When Ba2Sr2Hf3Nb4O15 (space group P21/c) is calculated with DFT-r2SCAN, the ΔHf is -3.2 eV per atom.

When Sc2CoRu (space group No. 225) is calculated with DFT-r2SCAN, the atomic volume is 16 Å3/atom.

When GeTe3O8 (space group No. 206) (carriers: electrons) is calculated with HSE06 with spin-orbit coupling where it matters, over all directions, the electron band mass is 1.14 m0.

We ran r²SCAN+rVV10 on the (01-11) surface of Li12Pt9Al26Si (space group P-3m1) and found that its surface energy γ is 1.2 J/m^2.

When the (112) surface of NiPtSi (space group Pnma) (no spin) is calculated with DFT-r2SCAN, the electron work function is 5.1 eV.

When a neutral Br vacancy in Ca2YAgAsBr5 (space group P3m1) is calculated with r²SCAN+rVV10, the ΔM_tot per vacancy is 0.00 Bohr magnetons.

We ran DFT-r2SCAN on the (213) surface of Pt2Si (space group I4/mmm) and found that its surface energy γ is 1.5 J/m^2.

We ran PBE0 on Zr2Ru2C3 (space group No. 12) and found that its atomic volume is 12 Å3/atom.